Computed values

1. C2La [No. 12]: PBEsol average nearest-neighbor distance at the 9-coordinate La site 2.774 Å